DFT results

compound & symmetry & system & theory & remark & result \\
\hline
intermetallic NaMgGa$_{8}$ & C2/m & - & rVV10 & doubtful: it includes the strain energy of another functional's geometry & E$_{f}$ -0.06 eV/atom \\
MgGa2As2 & Cmmm & - & PET-OMAD-S (machine-learned potential) & - & frequency of the lowest Γ-point optical mode (negative values denote imaginary frequencies) -120.0 1/cm \\
LaScAl2O6 & Imm2 & - & MACE-MPA-0 (machine-learned potential) & - & V/N 10.5 Å³/atom \\
Ca4CI4 & I4/mmm & - & PET-MAD-S 1.6+D3(BJ) (machine-learned potential) & - & E$_{f}$ -1.30 eV/atom \\
scandium indium aluminum nitride Sc$_{3}$InAl$_{2}$N$_{6}$ & Cm & +0.75% biaxial strain in the (001) plane & DFT-PBEsol & - & V/N 10.6 Å³/atom \\
2H-copper scandium oxide & - & - & DFT (LDA) & - & frequency of the lowest Γ-point optical mode (negative values denote imaginary frequencies) 48.74 1/cm \\
yttrium gallium aluminum nitride YGa$_{2}$AlN$_{4}$ & Cm & - & PET-MAD-S 1.6 (machine-learned potential) & - & modulus of rigidity (Hill average) 61.49 GPa; polycrystalline Young's modulus (Hill) 163.6 GPa \\
intermetallic TiTaAl$_{4}$ & Amm2 & - & DFT (LDA) & - & average DOS within approximately ±0.2 eV of the Fermi level 0.432 states/eV per atom \\